Simulation summary

| Crystal | Space group | Case | Functional | Result |
|---|---|---|---|---|
| Be4CdTe5 | #119 | for T = 600 K | r2SCAN+rVV10 | median speed of heat-carrying phonons along the highest-κ direction 1.4 km s⁻¹; median lifetime of heat-carrying phonons along the direction of highest thermal conductivity 12 ps |
| Ga2SiS | #122 | - | r²SCAN | 298 K rms displacement ⟨u_c²⟩^(1/2) of gallium atoms 0.098 Å; rms thermal displacement of Ga atoms normal to the c axis at 298 K 0.098 Å; 298 K rms displacement ⟨u_c²⟩^(1/2) of silicon atoms 0.090 Å; rms thermal displacement of Si atoms normal to the c axis at 298 K 0.091 Å; 298 K rms displacement ⟨u_c²⟩^(1/2) of sulfur atoms 0.088 Å; rms thermal displacement of S atoms normal to the c axis at 298 K 0.088 Å |
| Th3P4-type La3Te4 | - | - | r2SCAN+rVV10 | E_form -1.87 eV/atom |
| Ca5Sb2Te2 | #64 | for T = 600 K | r2SCAN+rVV10 | lattice thermal conductivity κ_L in the a direction 0.68 W/(m K); lattice thermal conductivity along the b axis 0.56 W/(m K); lattice thermal conductivity along the c axis 0.64 W/(m K) |